Computed values

IrY2O6 (space group P2_1/c, #14), (10-2) surface by r2SCAN -> surface energy 0.74 J/m^2
Zn2Ir3Si (space group Cmmm, #65), (100) surface by r2SCAN -> surface energy 1.98 J/m^2
C4H4N2 (space group Pnnm), (103) surface by r2SCAN+rVV10 -> surface energy 0.19 J/m^2
Mg3LaH8 (space group Pm-3m, #221), (310) surface by r2SCAN (remark: perhaps lowered by a distortion) -> surface energy 0.44 J/m^2
Al3TaZr4 (space group I4/mcm, #140), (100) surface by r2SCAN -> surface energy 2.06 J/m^2
Ti6Fe7Al16 (space group Fm-3m), (210) surface by r2SCAN -> surface energy 2.02 J/m^2
PbTi2O6 (space group C2/m), (001) surface by r2SCAN+U -> surface energy 1.05 J/m^2
Mn3Pt (space group P63/mmc), (0001) surface by r2SCAN -> surface energy 1.62 J/m^2